DFT results

In₃Se₂S₂ (space group C2/m), (001) surface plane, 6.6 Å thick film by MS-B86bl (remark: doubtful: it includes the strain energy of another functional's geometry) → surface energy γ 0.1 J m-2
intermetallic TiMo₅Al₂ (space group P4̄m2) by HSE06 hybrid DFT → mean density of states in a window of roughly ±0.4 eV centred on E_F 0.420 states/eV per atom
rocksalt ScN (space group Fm3̄m), lithium substituting for scandium, 1 of 16 replaced by HSE06 hybrid DFT → calculated largest spacing between adjacent energy levels near the Fermi level 1.174 eV, calculated energy gap between occupied and unoccupied states 0.000 eV; vs experimental value: undoped ScN (Fm-3m): band gap 0.9 eV
Mn2ZrWO8 (space group Cmmm), (100) surface, 9.7 Å film by DFT (PBEsol) (remark: not the ground state) → maximum local spin moment 3.923 μB
intermetallic IrIn₂ (space group Fm3̄m) by PET-MAD-S 1.6 (machine-learned potential) → bulk modulus K 117 GPa
strontium magnesium fluoride (SrMg₂F₆) (space group P3̄1m), cadmium substituting for magnesium, 1 of 6 replaced by HSE06 hybrid DFT → lattice parameter a 5.351 Å, c lattice constant 5.183 Å, average distance from the dopant site to its 6 nearest neighbors 2.219 Å, relative change in volume per atom 3.701 %
barium palladium gold silicide (Ba₂PdAu₆Si) (space group R3̄m), neutral barium vacancy defect, relative to the pure elements, supercell of 30 atoms by WC (remark: doubtful: it includes the strain energy of another functional's geometry) → ΔE_f 4.2 eV
AgClBr₂ (space group C2/m) by TASK → calculated E_gap 0.7 eV